{"formula": "amorphous HfO2 with 6.7 OH per nm²", "case": "reaction [C5HF6O2]* + HfCp(NMe2)3 → NMe2* + [C5HF6O2]Hf(C5H5)(NMe2)2* (HfCp(NMe2)3 = (cyclopentadienyl)tris(dimethylamido)hafnium) at a full inhibitor layer of hexafluoroacetylacetone (enol) (bound by Hhfac + OH* → C5HO2F6* + H2O; 2.5 per nm²), 1.19 nm² cell, gas at 10 Pa", "xc": "transition-state theory on optB88-vdW//r²SCAN+rVV10", "remark": "not checked against measurements; from a constrained structure, not a true saddle; one patch of a glass that a learned potential made; the final products' energy is unknown; with estimated vibrations", "log₁₀ of the net reaction rate per surface site (s⁻¹) at 150 °C, side reactions ignored": -47.0, "log₁₀ of the net reaction rate per surface site (s⁻¹) at 250 °C, side reactions ignored": -39.4, "log₁₀ of the net reaction rate per surface site (s⁻¹) at 350 °C, side reactions ignored": -34.2}
{"formula": "clean Cu(111) surface", "case": "SiH2I2 adsorbed on a full inhibitor layer of aniline (bound by aniline → C6H6N* + ½ H2; 5.4 per nm²), cell footprint 1.48 nm², gas pressure set to 10 Pa", "xc": "transition-state theory on rev-vdW-DF2//r²SCAN+rVV10", "remark": "not checked against measurements; with estimated vibrations", "log10 θ_eq of the intact molecule at 400 °C, neglecting reactions": -11.6}
{"formula": "Mo(110) surface with a 1/2 ML (2×1) oxygen overlayer in threefold sites", "case": "surface Mo atom (bonded to H, O and 10 Mo; 1.1 Å below the adsorbate-free surface's top heavy atom) beside reacted GeH4 (split into GeH3 (on Mo) and H (on Mo)), at a coverage of 0.89/nm²", "xc": "r²SCAN+rVV10", "remark": "other products may be lower", "Mo-H bond distance [Å]": 1.88, "Mo-O bond distance [Å]": 2.03, "length of the shortest molybdenum–molybdenum bond [Å]": 2.64, "longest Mo-Mo bond distance [Å]": 3.19}
{"formula": "clean α-Al₂O₃(0001) surface", "case": "ordered monolayer of the phosphonic acid C8H19O3P (R-PO(OH)2 → RPO3H* + H*, R = octyl, H* on a surface anion), surface density 5.11 molecules per nm², 1 in each cell", "xc": "rev-vdW-DF2", "remark": "this kind of calculation missed its lab check; such tilts were far too large; protons moved, so the layer isn't quite the equation's product; includes a rearrangement of the surface", "inclination of the molecular tails to the surface normal [degrees]": 33}